Simulation summary

According to HISS, defect complex V_O + 2 F near the heterointerface of an amorphous HfO$_2$ film on amorphous SiO$_2$ (1.5 angstroms inside the SiO$_2$ (amorphous) from interface 1) (remark: one site in one model; not checked against measurements) has a ΔE of the passivation reaction with F$_2$ molecules as reference, E$_F$ = midgap of a-HfO$_2$ (ΔE < 0 exothermic) of -8.41 eV and a reaction energy of defect + 2 HF → passivated defect + H$_2$ (negative if exothermic), Fermi level at mid-gap of amorphous HfO$_2$ of -2.33 eV.
According to DFT (r2SCAN), an O vacancy with added F near the SiO$_2$/4H-SiC(11-20) interface (0.6 angstroms inside the SiO$_2$ (amorphous) from interface 1) (remark: one site in one model; not checked against measurements) has a reaction energy of defect passivation against molecular F$_2$, with the Fermi level half the band gap above the 4H-SiC valence band edge (positive if endothermic, negative if exothermic) of -3.85 eV and a HF-based passivation reaction energy with 1/2 H$_2$ by-product (negative if exothermic), Fermi energy at mid-gap of 4H-SiC of -1.03 eV.
According to HSE06+D3(BJ), a regular Sn-Al bond with added 2 F near the interface of amorphous Al2O3 on SnO(001) (0.7 Å from interface 1 on the SnO side) (remark: one site in one model; not checked against measurements) has a ΔE$_{rxn}$ for passivation at E$_F$ = (E$_C$ + E$_V$)/2 of SnO (molecular F$_2$ reservoir, negative = exothermic) of -7.19 eV and a passivation reaction energy (negative if exothermic) from 2 HF, releasing H2 (Fermi level at mid-gap of SnO) of -1.38 eV.
At the hybrid DFT (HSE06) level, O vacancy with added F near the amorphous ZrO$_2$/amorphous Al$_2$O$_3$ interface (0.1 angstroms inside the Al$_2$O$_3$ (amorphous) from interface 1) (remark: one site in one model; includes a wider rearrangement of the stack; a lower structure may be missing; not checked against measurements) shows a ΔE of the passivation reaction with F$_2$ molecules as reference, E$_F$ = midgap of a-ZrO$_2$ (ΔE < 0 exothermic) of -4.07 eV and a reaction energy of passivation by HF with release of 1/2 H$_2$, Fermi level at midgap of amorphous ZrO$_2$ (negative = exothermic) of -1.17 eV.